First-principles data

Formula  Space group  Method  Powder d_eff [pm/V]  Largest second-harmonic generation d coefficient for all-parallel polarisations [pm/V]  Miller's rule coefficient Δ [pm/V]
hexagonal Ba1 Ge3 O9 Zr1  P-6c2  r2SCAN meta-GGA  0.02  0.03  0.002
tetragonal Cd1 Mg1 P4 Si2  I-4  r2SCAN meta-GGA  46.9  64.1  0.105